Simulation summary

[ωB97M-V//ωB97X-D3(BJ)] gaseous Ti(OH)4, name: tetrahydroxotitanium (remark: not checked against measurements): vertical ionization energy = 11.43 eV, AIE = 10.37 eV, EA_adiab = 0.51 eV, anion VDE = 1.39 eV
[B2GP-PLYP-D3(BJ)//ωB97X-D3(BJ)] gaseous SbHMe2, name: hydridodimethylantimony (remark: not checked against measurements): vertical ionization energy = 8.70 eV, AIE = 8.19 eV
[r2SCAN-D4//ωB97X-D3(BJ)] gaseous Si(CH2tBu)F3, name: trifluoro(neopentyl)silane (remark: not checked against measurements): vertical ionization energy = 10.68 eV, adiabatic ionization potential (cation consists of loosely bound fragments) = 9.50 eV
[PBE0-D3(BJ)//ωB97X-D3(BJ)] gaseous SiMeF3, name: trifluoro(methyl)silane (remark: not checked against measurements): vertical ionization energy = 12.90 eV, AIE = 11.58 eV
[ωB97M-V//ωB97X-D3(BJ)] gaseous GaH2(OEt), name: ethoxodihydridogallium (remark: not checked against measurements): vertical ionization energy = 10.02 eV, AIE = 9.16 eV, EA_adiab = 0.24 eV, anion VDE = 1.11 eV
[CCSD(T)//ωB97X-D3(BJ)] gaseous PClBr2, name: dibromochlorophosphine: vertical ionization energy = 10.03 eV
[CCSD(T)//ωB97X-D3(BJ)] gaseous Al(OAc), name: (acetato)aluminium (remark: not checked against measurements): vertical ionization energy = 8.30 eV, AIE = 7.95 eV
[ωB97M-V//ωB97X-D3(BJ)] gaseous HfCpBr3, name: tribromo(cyclopentadienyl)hafnium (remark: not checked against measurements): vertical ionization energy = 9.60 eV, AIE = 9.23 eV, vertical electron affinity = 0.62 eV, EA_adiab = 0.99 eV, anion VDE = 1.34 eV
[B2GP-PLYP-D3(BJ)//ωB97X-D3(BJ)] gaseous WO2(NEtMe)2, name: bis(ethylmethylamido)dioxotungsten (remark: not checked against measurements; spin-contaminated): vertical ionization energy = 8.24 eV
[B2GP-PLYP-D3(BJ)//ωB97X-D3(BJ)] gaseous MoCpH(CO), name: carbonyl(cyclopentadienyl)hydridomolybdenum (remark: not checked against measurements): vertical ionization energy = 6.99 eV, AIE = 6.80 eV, vertical electron affinity = 1.03 eV
[ωB97M-V//ωB97X-D3(BJ)] gaseous Br2, name: bromine: vertical ionization energy = 10.44 eV, AIE = 10.36 eV
[PBE0-D3(BJ)//ωB97X-D3(BJ)] gaseous WO(OH), name: hydroxooxotungsten (remark: not checked against measurements): vertical ionization energy = 8.84 eV, AIE = 8.10 eV, vertical electron affinity = 1.21 eV